Calculated properties

Task: estimate the LAK ΔSCF on r2SCAN geometries result for a Si atom (bonded to 2 O at 1.66 to 1.75 Å, 1 N at 1.90 Å and 1 Ti at 2.57 Å; 3.4 Å from the defect's centre; 2.0 Å into the amorphous SiO2 from the electrode's outer plane) at F on O's site (2.0 Å into the amorphous SiO2 from the electrode's outer plane) in a stack of amorphous SiO2 between TiN(001) electrodes with 1.7 more O per nm² (remark: atoms' shifts narrowly missed their lab check; one small model of the interface; the oxide's binding energies are probably too high).
Answer: Fermi-level-referenced Si 2p binding energy (calibrated with one measured line) 101.64 eV